First-principles data

We ran HSE06 on C6H12BNO6 (C222_1) and found that its calculated Eg is 6.65 eV. We ran HSE06 on Cs2ThBr6 (Fm-3m) and found that its calculated Eg is 5.25 eV. When La3YSe6 (Pnnm) is calculated with HSE06, the calculated Eg is 1.08 eV. We ran HSE06 on Rb2CdI2Cl2 (I4/mmm) and found that its calculated Eg is 3.40 eV. We ran r2SCAN+rVV10 on double perovskite Cs2BiCuBr6 and found that its calculated Eg is 0.85 eV. When Ba5RhP (P2_1/m) is calculated with r2SCAN+rVV10, the calculated Eg is 0.00 eV. We ran HSE06 on Sr2Mn2Si2C (C2/m) and found that its calculated Eg is 0.00 eV. We ran r2SCAN on Ca2MgAu2Ga3 (Cm) and found that its calculated Eg is 0.00 eV. We ran HSE06 on LaCoSb2 (I4/mmm) and found that its calculated Eg is 0.00 eV. We ran r2SCAN on Ti7Nb3 (Immm) and found that its calculated Eg is 0.00 eV. In the lab, Ti7Nb3 (phase not stated) shows a band gap of 0 eV (a metal, no gap). We ran HSE06 on BaSrCu2S2F2 (P4mm) and found that its calculated Eg is 2.90 eV. When C14H16N2OS (P2_1) is calculated with HSE06, the calculated Eg is 3.70 eV. When Nb7Rh (R-3m) is calculated with r2SCAN, the calculated Eg is 0.00 eV. When C12H13N5O2S (P-1) is calculated with HSE06, the calculated Eg is 3.93 eV. When Cs2Cd2SeS2 (C2/m) is calculated with HSE06, the calculated Eg is 1.91 eV. When Sr2Au6Si3 (P-62m) is calculated with r2SCAN, the calculated Eg is 0.00 eV. We ran HSE06 on Y3Sb2P (P-3m1) and found that its calculated Eg is 0.00 eV. When Tl3Mg2US6 (C2/m) is calculated with r2SCAN, the calculated Eg is 1.47 eV. When CsUH2Br8 (P-1) is calculated with HSE06, the calculated Eg is 2.90 eV. When YGa2BO6 (C2/c) is calculated with r2SCAN, the calculated Eg is 4.19 eV. We ran r2SCAN on Au6GaAl (I4/mmm) and found that its calculated Eg is 0.00 eV. When SrMg14FeO16 (Pmmm) is calculated with HSE06, the calculated Eg is 3.03 eV. We ran HSE06 on NiPS (Pbcn) and found that its calculated Eg is 1.94 eV. When Ca2PdSn6 (Amm2) is calculated with r2SCAN, the calculated Eg is 0.00 eV. When Gd3YO6 (R-3) is calculated with HSE06, the calculated Eg is 5.52 eV. We ran HSE06 on LiBaAlP2 (C2/m) and found that its calculated Eg is 1.45 eV. We ran HSE06 on KAg3S2 (Fd-3m) and found that its calculated Eg is 2.33 eV. When RbGaPaBr6 (P-31c) is calculated with HSE06, the calculated Eg is 3.40 eV. When YWO4Br (C2/m) is calculated with HSE06, the calculated Eg is 3.34 eV. When Ce2Te7O17Cl2 (P2/c) is calculated with HSE06, the calculated Eg is 2.76 eV. When Ag2TiSnS4 (Pmn2_1) is calculated with HSE06, the calculated Eg is 1.85 eV. We ran r2SCAN+rVV10 on LiTl2YbCl6 (P21/c) and found that its calculated Eg is 0.22 eV.